Computed values

Cu2CdSnTe4 in I-42m, Mn substituting for Cu, 25% Mn
functional: PBEsol+U
remark: doubtful: the moment doesn't fit the electron count, so bands are partly filled on this k-mesh
total spin moment ms of the cell: 4.36 μB
maximum local spin moment: 4.474 μB

ordered In0.2Ga0.8N in Cm, neutral vacant Ga site (site 1 of 4), 30-atom supercell
functional: r²SCAN+D3(BJ)-ATM
total spin moment ms of the cell: 3 μB
maximum local spin moment: 0.625 μB

Cs2RbInI4 in P2/m, Mg dopant on an In site, 1 in every 4 substituted
functional: DFT (PBEsol)
total spin moment ms of the cell: 0.962 μB
maximum local spin moment: 0.223 μB

copper metasilicate (CuSiO3) in Pmma, Mg dopant on a Si site, Mg doping level: 25%
functional: r²SCAN+rVV10
remark: not the ground state
total spin moment ms of the cell: 2.006 μB
maximum local spin moment: 0.383 μB

Cu4O3 in I41/amd, Zn substituting for Cu (4-fold site), 1 in 16
functional: HSE06 hybrid DFT
total spin moment ms of the cell: 6.997 μB
maximum local spin moment: 0.693 μB

ordered ZnS0.5Se0.5 in P1, neutral antisite Zn on the Se sublattice (site 2 of 3), 36-atom supercell
functional: r²SCAN+D4
remark: doubtful
total spin moment ms of the cell: 2 μB

YCd2BiO6 in R3, neutral vacant Cd site (site 2 of 2), 30-atom supercell
functional: DFT (PBEsol)
total spin moment ms of the cell: 1.994 μB
maximum local spin moment: 0.372 μB

Cd2SiO4 in Fddd, neutral Si vacancy, 28-atom cell
functional: r²SCAN+D4
total spin moment ms of the cell: 4 μB
maximum local spin moment: 0.906 μB

MgGaAlO4 in Cm, neutral Al vacancy (6-fold site), 28-atom cell
functional: DFT (PBEsol)
total spin moment ms of the cell: 3 μB
maximum local spin moment: 0.574 μB

ScMnF5 in C2/c, neutral Cu at an interstitial site, 28-atom supercell
functional: DFT (PBEsol)
total spin moment ms of the cell: 19 μB
maximum local spin moment: 4.292 μB

Rb2ZnGe in Cmcm, neutral vacant Ge site, 32-atom supercell
functional: r2SCAN meta-GGA
remark: doubtful: the moment doesn't fit the electron count, so bands are partly filled on this k-mesh
total spin moment ms of the cell: 1.25 μB
maximum local spin moment: 0.044 μB

CaMg2S3 in P-3m1, neutral Cu at an interstitial site, 24-atom supercell
functional: TASK
remark: doubtful: the moment doesn't fit the electron count, so bands are partly filled on this k-mesh
total spin moment ms of the cell: 0.557 μB
maximum local spin moment: 0.037 μB

α-lead(II) oxide in P4/nmm, Y dopant on a Pb site, 1 in every 16 substituted
functional: SCAN
total spin moment ms of the cell: 0.912 μB
maximum local spin moment: 0.155 μB

Hf2ZrS4Se2, neutral vacant Se site (next to 1 Hf and 2 Zr) in a sheet, 27-atom supercell
functional: DFT (PBEsol)
remark: doubtful: the moment doesn't fit the electron count, so bands are partly filled on this k-mesh
total spin moment ms of the cell: 1.5 μB
maximum local spin moment: 0.241 μB

Lu2GeSiO7 in Cm, neutral Cu at an interstitial site, 33-atom supercell
functional: BLYP+D3
total spin moment ms of the cell: 0.995 μB
maximum local spin moment: 0.393 μB

Ag3NO3Se in R3c, P dopant on a Se site, 1 in every 4 substituted
functional: r2SCAN meta-GGA
total spin moment ms of the cell: 1 μB
maximum local spin moment: 0.230 μB

InGa3PAs3 in R3m, Cd dopant on an In site, 1 in every 4 substituted
functional: r2SCAN meta-GGA
remark: doubtful: the moment doesn't fit the electron count, so bands are partly filled on this k-mesh
total spin moment ms of the cell: 0.556 μB
maximum local spin moment: 0.086 μB

Sn6SiO8 in F-43m, Bi dopant on a Sn site, Bi doping level: 8.33%
functional: WC
remark: doubtful
total spin moment ms of the cell: 0.333 μB
maximum local spin moment: 0.026 μB

Ta3WCo8 in P3m1, neutral Co vacancy (site 3 of 4), 36-atom cell
functional: HSE06 hybrid DFT
remark: doubtful
total spin moment ms of the cell: 45.51 μB

arsenic triselenide (As2Se3) in C2/m, W dopant on an As site (3-fold site), 1 in every 12 substituted
functional: DFT (PBEsol)
remark: doubtful: the moment doesn't fit the electron count, so bands are partly filled on this k-mesh
total spin moment ms of the cell: 2.718 μB
maximum local spin moment: 2.032 μB

Na4MgSi2Se6 in C2, neutral antisite Se on the Na sublattice (site 1 of 4), 26-atom supercell
functional: PBEsol+SOC
total spin moment ms of the cell: 0.977 μB
maximum local spin moment: 0.328 μB
largest single-atom μ_orb (magnitude): 0.009 μB

21R-SiC in R3m, Bi substituting for Si (site 2 of 7), 14.3% Bi
functional: PBEsol+SOC
total spin moment ms of the cell: 0.987 μB
maximum local spin moment: 0.345 μB
largest single-atom μ_orb (magnitude): 0.001 μB

ordered Hf0.25Zr0.75O2 in I-42m, neutral Li at an interstitial site, 24-atom supercell
functional: DFT-LDA
remark: doubtful: the moment doesn't fit the electron count, so bands are partly filled on this k-mesh
total spin moment ms of the cell: 0.796 μB
maximum local spin moment: 0.095 μB

SrAg2SeTe in P3m1, neutral antisite Se on the Ag sublattice (next to 3 Ag, 3 Se and 1 Te), 30-atom supercell
functional: r2SCAN meta-GGA
remark: doubtful
total spin moment ms of the cell: 0.155 μB
maximum local spin moment: 0.028 μB